Calculated properties

r²SCAN+rVV10 predicts that Cd2Sn2Sb3As (space group C2) (at 300 K) has a κL along a in a single 100 nm grain of 1.9 W/mK, a b-axis κph within one 100 nm crystallite of 2.2 W/mK and a lattice thermal conductivity along the c axis within a single 100 nm grain of 2.1 W/mK.